Calculated properties

## [NbO2(OH)3]²⁻ dissolved in water, distorted trigonal bipyramidal, singlet
ωB97M-V/SMD//B3LYP-D4 with no outer waters results
lowest Wiberg bond order from Nb to oxo: 1.45
highest Wiberg bond order from Nb to oxo: 1.47
lowest Wiberg bond order from Nb to hydroxide: 0.53
highest Wiberg bond order from Nb to hydroxide: 0.61